## H + Nb(CH3O)5 → H2 + Nb(CH3O)4(HCHO) (abstraction, gas phase)
ωB97M-V//ωB97X-D3(BJ) results
remark: this method missed its lab check on activation energies
doublet TS enthalpy relative to isolated reactants (T = 298 K): 20.0 kJ/mol

## low-density amorphous InGaZnO4 (5.53 g/cm³), Zn atom (neighbours O at 1.89, 1.89 and 1.91 Å; nearest metal Ga at 2.99 Å; 2.59 Å from the defect) at an O vacancy (charge +2; the missing O was bonded to 2 In and 1 Zn; nearest metals In at 2.2 Å, In at 2.4 Å, Zn at 2.6 Å, Zn at 3.7 Å and Zn at 3.7 Å)
HSE06 ΔSCF on r2SCAN geometries results
remark: not checked against measurements; a learned potential made the glass; without the cell's charged background, about 0.2 eV higher per unit of positive charge
Zn 2p BE shift vs. mean Zn BE of the defect-free film: 0.85 eV